HSE06 on r2SCAN+rVV10 geometries gives a 3-layer stack of GaS in AbbA BccB AbbA stacking (sites lettered from the bottom, anions in capitals) (remark: not checked against measurements) a contribution of layer 2 from the bottom to the conduction band minimum of 64 % and a contribution of layer 3 from the bottom to the conduction band minimum of 18 %.
HSE06 on r2SCAN+rVV10 geometries predicts that a van der Waals stack of 3 WSe2 monolayers in an AbA–BaB–AbA arrangement (sites lettered from the bottom, anions in capitals) (remark: not checked against measurements) has a contribution of layer 2 from the bottom to the conduction band minimum of 49 % and a contribution of layer 3 from the bottom to the conduction band minimum of 25 %.
rev-vdW-DF2 with spin-orbit coupling predicts that a stack of MoS2, MoS2 and WS2 (bottom to top) in AbA BaB CbC stacking (sites lettered from the bottom, anions in capitals, strained to a common lattice) (remark: not checked against measurements) has a contribution of layer 2 from the bottom to the conduction band minimum of 53 % and a contribution of layer 3 from the bottom to the conduction band minimum of 17 %.
HSE06 on r2SCAN+rVV10 geometries gives a stack of MoSe2, MoSe2 and WSe2 (bottom to top) in AbA BcB CbC stacking (sites lettered from the bottom, anions in capitals, strained to a common lattice) (remark: not checked against measurements) a contribution of layer 2 from the bottom to the conduction band minimum of 0.00 % and a contribution of layer 3 from the bottom to the conduction band minimum of 0.00 %.
HSE06 on r2SCAN+rVV10 geometries gives a 3-layer stack of BN in Ab Bc Ab stacking (sites lettered from the bottom, anions in capitals) (remark: not checked against measurements) a contribution of layer 2 from the bottom to the conduction band minimum of 64 % and a contribution of layer 3 from the bottom to the conduction band minimum of 18 %.
HSE06 on r2SCAN+rVV10 geometries gives a 3-layer stack of GaSe in AbbA CaaC AbbA stacking (sites lettered from the bottom, anions in capitals) (remark: not checked against measurements) a contribution of layer 2 from the bottom to the conduction band minimum of 42 % and a contribution of layer 3 from the bottom to the conduction band minimum of 29 %.
r2SCAN+rVV10 predicts that a stack of α-In2Se3-type Ga2Se3 (fourfold side up), α-In2Se3-type Ga2Se3 (fourfold side down) and α-In2Se3-type Ga2Se3 (fourfold side down) (bottom to top) in AcBbA BaAcB AbBcA stacking (sites lettered from the bottom, anions in capitals) (remark: not checked against measurements; rough, as the gap is nearly or fully closed) has a contribution of layer 2 from the bottom to the conduction band minimum of 48 % and a contribution of layer 3 from the bottom to the conduction band minimum of 3 %.
r2SCAN+rVV10 predicts that 3-layer InSe with AbbA BccB CaaC stacking (sites lettered from the bottom, anions in capitals) (remark: not checked against measurements) has a contribution of layer 2 from the bottom to the conduction band minimum of 40 % and a contribution of layer 3 from the bottom to the conduction band minimum of 32 %.
rev-vdW-DF2 with spin-orbit coupling gives a stack of α-In2Se3-type In2S3 (fourfold side down), α-In2Se3-type In2S3 (fourfold side up) and α-In2Se3-type In2S3 (fourfold side up) (bottom to top) in AbBcA BaCcB CbAaC stacking (sites lettered from the bottom, anions in capitals) (remark: not checked against measurements; rough, as the gap is nearly or fully closed) a contribution of layer 2 from the bottom to the conduction band minimum of 9 % and a contribution of layer 3 from the bottom to the conduction band minimum of 89 %.
rev-vdW-DF2 with spin-orbit coupling predicts that a stack of α-In2Se3 (fourfold side down), α-In2Se3 (fourfold side up) and α-In2Se3 (fourfold side down) (bottom to top) in AbBcA BcAaB AbBcA stacking (sites lettered from the bottom, anions in capitals) (remark: not checked against measurements) has a contribution of layer 2 from the bottom to the conduction band minimum of 41 % and a contribution of layer 3 from the bottom to the conduction band minimum of 37 %.
HSE06 on r2SCAN+rVV10 geometries gives a van der Waals stack of 3 MoSe2 monolayers in an AbA–BaB–AbA arrangement (sites lettered from the bottom, anions in capitals) (remark: not checked against measurements) a contribution of layer 2 from the bottom to the conduction band minimum of 50 % and a contribution of layer 3 from the bottom to the conduction band minimum of 25 %.
r2SCAN+rVV10 gives a stack of 3 H-MoTe2 monolayers arranged as AbA CaC AbA (sites lettered from the bottom, anions in capitals) (remark: not checked against measurements) a contribution of layer 2 from the bottom to the conduction band minimum of 57 % and a contribution of layer 3 from the bottom to the conduction band minimum of 22 %.